Calculated properties

According to HSE06 (relaxed in HSE06), interstitial O in loosely packed, low-density amorphous InGaZnO4 (5.24 g/cm³) (at a site where it rests at charge 0 as a peroxide ion, with O bonded to Ga at 1.87 Å, Zn at 2.11 Å, and O bonded to Ga at 1.91 Å, In at 2.54 Å) (remark: a learned potential made the glass; not checked against measurements, and a related check on crystals missed; the RPA puts such levels lower in energy; one site in one model) has a transition level ε(0/2-) measured down from the CBM of 1.21 eV. According to r2SCAN meta-GGA, interstitial H in non-crystalline In-Zn oxide of metal ratio In:Zn = 1:3 (153-atom sample no. 2) (remark: a learned potential made the glass; not checked against measurements; the RPA puts such levels lower in energy; the trap may ionise in a larger cell) has an energy separation E_C − E_T for the +1/-1 transition between the lowest-energy sites of the two charge states of -1.17 eV. At the r2SCAN meta-GGA level, O_i defect in amorphous In-Ga-Zn oxide, cation ratio In:Ga:Zn = 1:1:4 (at a site where it rests at charge 0 as a peroxide ion, with O bonded to Zn at 2.00 Å, In at 2.23 Å, and O bonded to Zn at 1.97 Å, Zn at 1.98 Å) (remark: a learned potential made the glass; not checked against measurements, and a related check on crystals missed; a single hole may be bound too weakly; one site in one model; includes a lasting rearrangement of the glass; a lower form of another sort isn't counted) shows a transition level ε(0/-) measured down from the CBM of 0.69 eV, a transition level ε(-/2-) measured down from the CBM of 0.94 eV, a transition level ε(0/-) measured from the VBM of 0.57 eV and a transition level ε(-/2-) measured from the VBM of 0.31 eV. At the HSE06 hybrid DFT level, N on O's site in amorphous Ga-Zn oxide (Ga:Zn = 1:1) (at an O site originally bonded to Ga at 1.83 Å, Zn at 1.97 Å, Zn at 2.07 Å, Zn at 2.31 Å) (remark: a learned potential made the glass; not checked against measurements, and a related check on crystals missed; the RPA puts such levels lower in energy; one site in one model) shows a transition level ε(+/-) measured down from the CBM of 1.30 eV. At the HSE06 (relaxed in HSE06) level, interstitial O in amorphous In-Zn oxide (In:Zn = 1:5) (mean over sites) (remark: a learned potential made the glass; not checked against measurements, and a related check on crystals missed; the RPA puts such levels lower in energy) shows a transition level ε(0/2-) measured down from the CBM of 0.73 eV. At the HSE06 hybrid DFT level, Cl-doped amorphous Ga-Zn-O (one Cl_O, Ga:Zn = 1:5) (at an O site originally bonded to Ga at 1.80 Å, Ga at 1.82 Å, Zn at 1.96 Å) (remark: a learned potential made the glass; not checked against measurements; one site in one model; the ion has left its site, so it's more like an interstitial near a neutral vacancy; includes a lasting rearrangement of the glass) shows a transition level ε(+/-) measured down from the CBM of 0.18 eV. At the HSE06 hybrid DFT level, F on O's site in amorphous In-Ga oxide (In:Ga = 1:5) (at an O site originally bonded to Ga at 1.84 Å, Ga at 1.90 Å, Ga at 1.98 Å) (remark: a learned potential made the glass; not checked against measurements; one site in one model; in a larger cell the conduction band may take its electrons) shows a transition level ε(+/-) measured down from the CBM of -0.71 eV. At the HSE06 hybrid DFT level, N-doped amorphous In-Ga-O (one N_O, In:Ga = 2:1) (at an O site originally bonded to Ga at 1.86 Å, Ga at 1.94 Å, In at 2.26 Å) (remark: a learned potential made the glass; not checked against measurements, and a related check on crystals missed; a single hole may be bound too weakly; one site in one model) shows a transition level ε(+/0) measured down from the CBM of 0.08 eV, a transition level ε(0/-) measured down from the CBM of 0.91 eV, a transition level ε(+/0) measured from the VBM of 2.30 eV and a transition level ε(0/-) measured from the VBM of 1.47 eV. According to HSE06 (relaxed in HSE06), O_i defect in amorphous In-Ga-Zn oxide, cation ratio In:Ga:Zn = 1:4:1 (at a site where it rests at charge 0 as a peroxide ion, with O bonded to Ga at 1.85 Å, and O bonded to Ga at 1.87 Å, Ga at 2.26 Å) (remark: a learned potential made the glass; not checked against measurements, and a related check on crystals missed; one site in one model; includes a lasting rearrangement of the glass; a lower form of another sort isn't counted) has a transition level ε(0/-) measured down from the CBM of 0.88 eV, a transition level ε(-/2-) measured down from the CBM of 2.01 eV, a transition level ε(0/-) measured from the VBM of 2.02 eV and a transition level ε(-/2-) measured from the VBM of 0.89 eV. According to DD-PBE0, O_i defect in amorphous In-Ga-Zn oxide, cation ratio In:Ga:Zn = 2:3:1 (at a site where it rests at charge 0 as a peroxide ion, with O bonded to Ga at 1.93 Å, Ga at 1.96 Å, and O bonded to Ga at 2.00 Å, Ga at 2.07 Å) (remark: a learned potential made the glass; not checked against measurements, and a related check on crystals missed; one site in one model; includes a lasting rearrangement of the glass) has a transition level ε(0/2-) measured down from the CBM of 1.29 eV and a transition level ε(0/2-) measured from the VBM of 2.39 eV. According to HISS, O_i defect in amorphous In-Ga-Zn oxide, cation ratio In:Ga:Zn = 2:1:2 (mean over sites) (remark: a learned potential made the glass; not checked against measurements, and a related check on crystals missed) has a transition level ε(0/2-) measured down from the CBM of 1.15 eV and a transition level ε(0/2-) measured from the VBM of 2.07 eV. According to DD-PBE0, interstitial molecular O2 in amorphous In-Ga-Zn-O with In:Ga:Zn of 3:2:1 (mean over sites beside voids) (remark: a learned potential made the glass; not checked against measurements, and a related check on crystals missed) has a transition level ε(0/2-) measured down from the CBM of 0.83 eV, a transition level ε(0/-) measured down from the CBM of 0.96 eV and a transition level ε(-/2-) measured down from the CBM of 0.70 eV.